DFT results

gas-phase reaction AlH3(PMe3) → AlH3 + PMe3 / ωB97M-V//PBE0-D3(BJ) (remark: this method missed its lab check) / bond dissociation enthalpy at 298 K 105.4 kJ/mol / Gibbs energy of reaction at 298 K and 1 bar 66 kJ/mol / Gibbs energy of reaction at 500 K and 1 bar 37 kJ/mol / Gibbs energy of reaction at 700 K and 1 bar 10 kJ/mol
gas-phase dissociative ionization e⁻ + CH2=CMeCOOMe → CH3OCO⁺ + CH3CCH2 + 2 e⁻, parent molecule: methyl methacrylate / r2SCAN-D4//ωB97X-D3(BJ) / thermochemical threshold energy at 0 K 11.52 eV
amorphous In-Ga-Zn-O (In:Ga:Zn = 2:1:3), 13 O atoms (those within 4 Å of the defect) at an O vacancy holding one H (charge -1; as H on metal; the missing O was bonded to 1 In, 1 Ga and 2 Zn; nearest metals In at 1.9 Å, Ga at 1.9 Å, Zn at 2.4 Å, Zn at 2.4 Å and Zn at 3.4 Å) / r²SCAN (remark: not checked against measurements; a learned potential made the glass; it may ionize in a larger cell; metals trap two of the electrons, and in HSE06 such forms are almost never as stable as charge +1; without the cell's charged background, about 0.2 eV higher per unit of positive charge) / mean initial-state O 1s binding-energy shift (relative to the same atoms without the defect) -0.10 eV
gaseous SnCl2(NH3), name: amminedichlorotin / r2SCAN-D4//ωB97X-D3(BJ) (remark: not checked against measurements) / vertical ionization energy 9.00 eV / adiabatic ionization energy 8.62 eV / adiabatic electron affinity (the anion is in loosely held pieces) 0.99 eV / anion vertical detachment energy (the anion is in loosely held pieces) 2.00 eV
O on N's site beside a vacancy of N in free-standing monolayer h-BN / HSE (remark: a charge is only barely stable; such values missed their lab check) / transition level above valence band (+2/+1) 0.04 eV / transition level relative to the vacuum level (+2/+1) -6.52 eV
non-crystalline In-Ga oxide of metal composition In:Ga = 3:1, In atom (neighbours O at 2.13, 2.15, 2.16, 2.16, 2.17 and 2.60 Å; nearest metal Ga at 2.97 Å; 4.24 Å from the defect) at an O vacancy (charge +1; the missing O was bonded to 2 In and 1 Ga; nearest metals Ga at 1.8 Å, In at 2.1 Å, In at 2.7 Å, In at 2.9 Å and In at 3.7 Å) / r²SCAN (remark: not checked against measurements; a learned potential made the glass; this method's Ga and In couplings were 30 to 70% too small in two measured radicals; the isotropic part lacks core polarization; this form is never the stable one in HSE06) / isotropic ¹¹⁵In hyperfine coupling 67.5 MHz / principal ¹¹⁵In hyperfine value (smallest in size) 66.0 MHz / principal ¹¹⁵In hyperfine value (middle in size) 66.3 MHz / principal ¹¹⁵In hyperfine value (largest in size) 70.3 MHz
non-crystalline In-Zn oxide of metal composition In:Zn = 1:3, O atom (of a hydroxyl; neighbours Zn at 2.16 Å (which has 4 O), In at 2.25 Å (5 O), Zn at 2.26 Å (5 O); H at 0.974 Å; 0.97 Å from the defect) at interstitial H (charge +1; as a hydroxyl; nearest metals Zn at 2.2 Å, Zn at 2.3 Å, In at 2.7 Å, In at 2.8 Å and Zn at 2.9 Å), 1 eV line broadening, absolute energy scale set by the measured peak of ZnO / LAK with a full core hole on r2SCAN geometries (remark: not checked against measurements; a learned potential made the glass) / peak cross-section of the O K-edge absorption (1st of 2 peaks) 1.59 Mb / peak cross-section of the O K-edge absorption (2nd of 2 peaks) 0.89 Mb
the reaction CNH2* → NH2* + C* on Ni/Si-terminated NiSi(010) (axes b < a < c) / harmonic transition-state theory on optB88-vdW//rev-vdW-DF2 (remark: the same calculation in rev-vdW-DF2 missed its lab check on barriers) / log10 of the forward rate constant in s⁻¹ (200 °C) 3.9 / log10 of the forward rate constant in s⁻¹ (300 °C) 5.6 / log10 of the forward rate constant in s⁻¹ (400 °C) 6.8 / log10 of the backward rate constant in s⁻¹ (300 °C, per site at unit coverages) 2.0